Simulation summary

crystal & space group & case & functional & result \\
\hline
Y4ZrN5 & I4/m & - & DFT (r2SCAN) & minimum over directions of the phonon-limited resistivity ρ at 300 K (r2SCAN, with SOC correction if any) 22.27 uOhm cm \\
Ti4Al2ON & P-3m1 & - & DFT (r2SCAN) & minimum over directions of the phonon-limited resistivity ρ at 300 K (r2SCAN, with SOC correction if any) 37.16 uOhm cm \\
Y3ZrPd12 & P4/mmm & - & DFT (r2SCAN) & minimum over directions of the phonon-limited resistivity ρ at 300 K (r2SCAN, with SOC correction if any) 8.51 uOhm cm \\
Nb$_5$Si$_2$As & I4/mcm & - & DFT (r2SCAN) & minimum over directions of the phonon-limited resistivity ρ at 300 K (r2SCAN, with SOC correction if any) 23.63 uOhm cm \\
LaZnC & C2/m & - & DFT (r2SCAN) & minimum over directions of the phonon-limited resistivity ρ at 300 K (r2SCAN, with SOC correction if any) 55.41 uOhm cm \\
Sr4Zn3Ge & Pmm2 & - & DFT (r2SCAN) & minimum over directions of the phonon-limited resistivity ρ at 300 K (r2SCAN, with SOC correction if any) 36.10 uOhm cm \\
Mo & Im-3m & spin-orbit: if heavy & DFT (r2SCAN) & minimum over directions of the phonon-limited resistivity ρ at 300 K (r2SCAN, with SOC correction if any) 5.47 uOhm cm; resistivity anisotropy ρ$_{max}$/ρ$_{min}$ (r2SCAN, with any spin-orbit correction) 1.00; phonon contribution to the resistivity at 77 K from Ziman's formula with the r2SCAN functional and any spin-orbit coupling (SOC) correction 0.59 uOhm cm; temperature coefficient of the phonon-limited resistivity at 300 K (r2SCAN, with any spin-orbit correction) 0.381 % per K; Drude relaxation time at 300 K (r2SCAN, with any spin-orbit correction) 11.9 fs; bare plasma frequency from the r2SCAN functional, after any correction for spin-orbit effects 8.67 eV \\
MgIn$_5$S$_8$ & F-43m & - & DFT (r2SCAN) & minimum over directions of the phonon-limited resistivity ρ at 300 K (r2SCAN, with SOC correction if any) 97.12 uOhm cm \\